DFT results

1. orthorhombic Sr$_3$Ni$_4$Ir$_2$As$_6$ (#71): r2SCAN real part of the dielectric function at 633 nm -0.70, imaginary relative permittivity (2nk) at 633 nm 12
2. Mg2Ni2Ga3 (C2/m): r2SCAN real part of the dielectric function at 633 nm -1.3, imaginary relative permittivity (2nk) at 633 nm 21
3. cubic ZrNiCu$_4$ (#216): r2SCAN real part of the dielectric function at 633 nm -8.5, imaginary relative permittivity (2nk) at 633 nm 31
4. MgZrPt2 (Fm-3m): r2SCAN real part of the dielectric function at 633 nm -4.0, imaginary relative permittivity (2nk) at 633 nm 6.2